Within r2SCAN meta-GGA, ordered InP0.5Sb0.5 in Cm, no. 8 is found to have a mean distance from P to its 4 nearest neighbours of 2.593 Å.